Simulation summary

1. cubic indium monophosphide [F4̄3m], Bi replacing P (Bi_P): r2SCAN+rVV10 r_min(Bi–In), charge state q = 0 2.78 Å, bismuth displacement from the lattice site in the 0 charge state 0.01 Å